PET-OMAD-S (machine-learned potential) predicts that TiMo3CN in Imm2 has a lowest Γ-point phonon frequency excluding acoustic modes (imaginary reported as negative) of 157.6 cm^-1. DFT-LDA gives HfPtTe4 in C2/m a mean atomic volume of 27 Å^3/atom.